Ag2HgBr2I2 [P1], +0.75% biaxial strain in the (010) plane; r2SCAN; lattice constant a 6.101 Å; lattice parameter b 6.298 Å; cell parameter along the c axis 7.711 Å; mass per unit volume 5.579 g/cm3; mean nearest-neighbour distance 2.725 Å; d_min(Ag–first shell) 2.697 Å
ordered GaP₀.₆Sb₀.₄ [R3m, No. 160], (112̄0)-plane biaxial strain: +3%; r2SCAN; lattice constant a 4.128 Å; cell parameter along the c axis 51.19 Å; mass per unit volume 4.622 g/cm3; mean nearest-neighbour distance 2.466 Å; d_min(P–first shell) 2.396 Å; largest P–ligand distance in the first coordination shell 2.517 Å
ordered As₂Se₁.₅Te₁.₅ [Cm, No. 8], (100)-plane biaxial strain: -3%; r²SCAN+D3(BJ); lattice constant a 20.17 Å; lattice parameter b 3.787 Å; cell parameter along the c axis 6.569 Å; mass per unit volume 6.124 g/cm3; mean nearest-neighbour distance 2.674 Å; d_min(Se–first shell) 2.511 Å
BaMgCu2P2 [P-3m1], -1% biaxial strain in the (11-20) plane; r2SCAN; lattice constant a 4.040 Å; cell parameter along the c axis 7.772 Å; mass per unit volume 5.259 g/cm3; mean nearest-neighbour distance 2.551 Å; d_min(Cu–first shell) 2.345 Å; largest Cu–ligand distance in the first coordination shell 2.364 Å